DFT results

[DFT (r2SCAN)] CCe2N2Ru (space group Immm, No. 71): lowest principal value of ρe-ph at 300 K from the r2SCAN functional = 9.53 μΩ·cm, resistivity ratio of the least conductive to the most conductive direction at the r2SCAN level = 47.04, phonon-limited resistivity at 77 K from the Ziman formula (r2SCAN) = 3.12 μΩ·cm, temperature coefficient of the phonon-limited resistivity at 300 K = 0.40 % per K, r2SCAN Drude scattering time τ at 300 K = 18.2 fs, plasma energy ħω_p (r2SCAN) = 3.41 eV
[DFT-PBEsol] N2Na2Ta (space group P-3m1, No. 164): bulk resistivity at room temperature = 22.7 μΩ·cm
[r²SCAN+rVV10] HHf2NbS6 (space group R3m, No. 160): cell volume per atom = 19.3 Å³/atom
[a learned potential, on a structure that the potential relaxed and DFT didn't] Li2MgCl4 (space group R-3m): equilibrium volume V0 from ML force field relaxation only (no DFT relaxation) = 20.85 Å³/atom, energy of formation ΔEf from a machine-learned interatomic potential at the geometry optimized with that potential rather than DFT = -2.116 eV/atom, MLIP energy above competing phases (MLIP-relaxed structure, no DFT relaxation) = 60 meV atom⁻¹
[hybrid DFT (HSE06)] K2NiF4-type AlCaNdO4 (space group I4mm, No. 107) (remark: 4f levels left out): calculated lowest direct bandgap = 5.18 eV
[optB86b-vdW] LaPd2P2 (space group I4/mmm): formation energy per atom = -1.03 eV/atom
[r²SCAN+rVV10] Ge2LaOsRu (space group I-4m2, No. 119): formation energy per atom = -0.61 eV/atom
[DFT (r2SCAN)] P3Si (space group Im-3, No. 204): net magnetization = 0.00 μB/atom
[DFT (r2SCAN)] F6LuRb3 (space group I4/mmm, No. 139): electronic contribution to the dielectric constant = 1.93
[hybrid DFT (HSE06)] GaGe2NaO6 clinopyroxene: calculated E_gap = 4.80 eV
[r²SCAN+rVV10] KNO2W (space group P4mm, No. 99): formation energy per atom = -1.77 eV/atom
[hybrid DFT (HSE06)] Rb2CdBr4 (space group I4/mmm): calculated lowest direct bandgap = 3.92 eV